Compound	Space group	Theory	Result
In4AgIr	I4/mcm	r2SCAN	ωp 4.63 eV; root-mean-square Fermi velocity 6.13 ×10⁵ m/s; ρ0λ product 15.3 ×10⁻¹⁶ Ω m²; minimum unscreened plasma frequency 3.86 eV; largest principal plasma frequency 4.97 eV; resistivity × MFP along the best axis 13.7 ×10⁻¹⁶ Ω m²
Pt6Pd2LaCaB2	P6/mmm	r2SCAN	ωp 4.03 eV; root-mean-square Fermi velocity 5.75 ×10⁵ m/s; ρ0λ product 18.5 ×10⁻¹⁶ Ω m²; minimum unscreened plasma frequency 3.66 eV; largest principal plasma frequency 4.67 eV; resistivity × MFP along the best axis 15.5 ×10⁻¹⁶ Ω m²
AlOs2V2	I4/mmm	r2SCAN	ωp 4.02 eV; root-mean-square Fermi velocity 5.59 ×10⁵ m/s; ρ0λ product 18.7 ×10⁻¹⁶ Ω m²; minimum unscreened plasma frequency 2.19 eV; largest principal plasma frequency 4.68 eV; resistivity × MFP along the best axis 14.1 ×10⁻¹⁶ Ω m²
Cu2Pd3Hf2	C2/m	r2SCAN	ωp 3.74 eV; root-mean-square Fermi velocity 4.87 ×10⁵ m/s; ρ0λ product 18.3 ×10⁻¹⁶ Ω m²; minimum unscreened plasma frequency 3.00 eV; largest principal plasma frequency 4.29 eV; resistivity × MFP along the best axis 13.8 ×10⁻¹⁶ Ω m²
Bi8Ag3Sr4	P-4m2	r²SCAN+rVV10	ωp 4.05 eV; root-mean-square Fermi velocity 5.53 ×10⁵ m/s; ρ0λ product 19.1 ×10⁻¹⁶ Ω m²; minimum unscreened plasma frequency 2.08 eV; largest principal plasma frequency 4.74 eV; resistivity × MFP along the best axis 14.7 ×10⁻¹⁶ Ω m²
NiZrAs2	P4/nmm	r2SCAN	ωp 4.30 eV; root-mean-square Fermi velocity 6.37 ×10⁵ m/s; ρ0λ product 18.3 ×10⁻¹⁶ Ω m²; minimum unscreened plasma frequency 2.74 eV; largest principal plasma frequency 4.90 eV; resistivity × MFP along the best axis 14.4 ×10⁻¹⁶ Ω m²
Sc4GaSnN2	P-6m2	r2SCAN	ωp 3.89 eV; root-mean-square Fermi velocity 4.67 ×10⁵ m/s; ρ0λ product 15.9 ×10⁻¹⁶ Ω m²; minimum unscreened plasma frequency 1.68 eV; largest principal plasma frequency 4.62 eV; resistivity × MFP along the best axis 11.6 ×10⁻¹⁶ Ω m²
CaAu3Bi	Cmcm	r2SCAN	ωp 4.63 eV; root-mean-square Fermi velocity 6.55 ×10⁵ m/s; ρ0λ product 16.3 ×10⁻¹⁶ Ω m²; minimum unscreened plasma frequency 4.05 eV; largest principal plasma frequency 5.30 eV; resistivity × MFP along the best axis 12.2 ×10⁻¹⁶ Ω m²
BiAgCa2	P4/mmm	r²SCAN+rVV10	ωp 3.23 eV; root-mean-square Fermi velocity 6.37 ×10⁵ m/s; ρ0λ product 32.7 ×10⁻¹⁶ Ω m²; minimum unscreened plasma frequency 2.52 eV; largest principal plasma frequency 4.31 eV; resistivity × MFP along the best axis 19.1 ×10⁻¹⁶ Ω m²
Sr2Ir3Al9	Cmcm	r2SCAN	ωp 3.15 eV; root-mean-square Fermi velocity 4.95 ×10⁵ m/s; ρ0λ product 25.9 ×10⁻¹⁶ Ω m²; minimum unscreened plasma frequency 1.43 eV; largest principal plasma frequency 3.84 eV; resistivity × MFP along the best axis 17.4 ×10⁻¹⁶ Ω m²
Al2PdNi3Ti2	P-4m2	r2SCAN	ωp 4.00 eV; root-mean-square Fermi velocity 3.14 ×10⁵ m/s; ρ0λ product 10.3 ×10⁻¹⁶ Ω m²; minimum unscreened plasma frequency 3.98 eV; largest principal plasma frequency 4.04 eV; resistivity × MFP along the best axis 10.2 ×10⁻¹⁶ Ω m²
NbGe	P2_13	r2SCAN	ωp 3.96 eV; root-mean-square Fermi velocity 5.32 ×10⁵ m/s; ρ0λ product 17.1 ×10⁻¹⁶ Ω m²
VNi7As2	I4/mmm	r2SCAN	ωp 2.30 eV; root-mean-square Fermi velocity 2.02 ×10⁵ m/s; ρ0λ product 22.1 ×10⁻¹⁶ Ω m²; minimum unscreened plasma frequency 1.38 eV; largest principal plasma frequency 2.64 eV; resistivity × MFP along the best axis 16.9 ×10⁻¹⁶ Ω m²
BiAl2Ca5	I4/mcm	r2SCAN	ωp 1.67 eV; root-mean-square Fermi velocity 2.55 ×10⁵ m/s; ρ0λ product 49.0 ×10⁻¹⁶ Ω m²; minimum unscreened plasma frequency 1.59 eV; largest principal plasma frequency 1.71 eV; resistivity × MFP along the best axis 46.2 ×10⁻¹⁶ Ω m²
Cu2Cr3HfSe8	R-3m	r2SCAN	ωp 1.94 eV; root-mean-square Fermi velocity 3.10 ×10⁵ m/s; ρ0λ product 42.6 ×10⁻¹⁶ Ω m²; minimum unscreened plasma frequency 1.89 eV; largest principal plasma frequency 2.02 eV; resistivity × MFP along the best axis 38.1 ×10⁻¹⁶ Ω m²
BaPtCuAl5	Imm2	r2SCAN	ωp 4.81 eV; root-mean-square Fermi velocity 7.89 ×10⁵ m/s; ρ0λ product 17.9 ×10⁻¹⁶ Ω m²; minimum unscreened plasma frequency 4.30 eV; largest principal plasma frequency 5.57 eV; resistivity × MFP along the best axis 13.5 ×10⁻¹⁶ Ω m²